When a sheet of Mo2SeS3 (+0.8% uniaxial strain along a shortest lattice vector) is calculated with PET-MAD-S 1.6+D3(BJ) (machine-learned potential), the energy relative to the unstrained structure is 0.662 meV atom⁻¹ and the uniaxial stress (tension positive) is 0.909 N/m. We ran PBE+U on Ba₂Mn₃O₇Sr (No. 47) and found that its highest spin moment of any atom is 4.170 Bohr magnetons. When GaInN₂ (No. 156) (biaxially strained by +1.5% in the (10-10) plane, cell otherwise fixed) is calculated with PET-MAD-S 1.6 (machine-learned potential), the lowest zone-center optical phonon frequency (negative if imaginary) is 111.9 1/cm. We ran r²SCAN+D3(BJ) on rhombohedral S₂W (+2% axial strain in the [0001] direction) and found that its theoretical electronic band gap is 1.25 eV. Measurements on unstrained S2W (3R, R3m) find an optical gap of 2.07 eV.